## Pd₂Cd₅Au in Cmmm, No. 65
PET-OMat-S (machine-learned potential) results
remark: doubtful: it relaxed to a cell whose proportions differ from the given one's by over 8%
lowest optical phonon frequency at Γ (imaginary shown as negative): 40.70 cm⁻¹

## velikite (Cu₂HgSnS₄), -1.5% (001) biaxial strain
MACE-MPA-0 (machine-learned potential) results
lowest optical phonon frequency at Γ (imaginary shown as negative): 46.20 cm⁻¹